At the r²SCAN level, intermetallic Sc3CoIn3Sn2 (space group P-62m, no. 189) shows an occupation n_3d per Sc atom of 1.9, a centroid of the occupied Sc 3d PDOS (EF = 0) of -1.91 eV, an occupation n_3d per Co atom of 7.9, a centroid of the occupied Co 3d PDOS (EF = 0) of -1.91 eV, an occupation n_5s per In atom of 1.1 and a centroid of the occupied In 5s PDOS (EF = 0) of -6.42 eV.
According to r²SCAN, the indium gallium germanide InGa2Ge (space group R-3m, no. 166) has a Ga–Ge nearest-neighbor distance of 2.62 Å and an In–Ga nearest-neighbor distance of 2.96 Å.
According to r²SCAN, intermetallic WFeRh2 (space group I4/mmm, no. 139) has an occupation n_5d per W atom of 4.8, a centroid of the occupied W 5d PDOS (EF = 0) of -3.22 eV, an occupation n_3d per Fe atom of 6.6, a centroid of the occupied Fe 3d PDOS (EF = 0) of -3.02 eV, an occupation n_4d per Rh atom of 8.2 and a centroid of the occupied Rh 4d PDOS (EF = 0) of -3.23 eV.
At the r²SCAN level, Y5SnS4 (space group I4/m) shows a density of states at the Fermi energy including spin-orbit interaction of 0.35 per eV per atom.
According to r²SCAN+rVV10, CuIn2Se2S2 (space group C2, no. 5) has a Cu-site Vzz of -4.65 ×10²¹ V/m², an EFG asymmetry (Cu) of 0.25, a magnitude of the Cu quadrupole coupling constant of 24.7 MHz, a highest nuclear quadrupole resonance frequency of copper of 12.5 MHz, a Se-site Vzz of -14.0 ×10²¹ V/m² and an EFG asymmetry (Se) of 0.31.
According to r²SCAN, intermetallic TaVPt2 (space group P4/mmm, no. 123) has a magnetization M of 0.0 μ_B/atom.
According to HSE06, VMn2As4 (space group C2/m) has a computed energy gap of 0.0 eV.
According to r²SCAN+rVV10, the palladium rhodium selenide Pd2RhSe6 (space group C2/m, no. 12) has a real part of the dielectric function at 633 nm of 3.2 and an imaginary relative permittivity (2nk) at 633 nm of 21.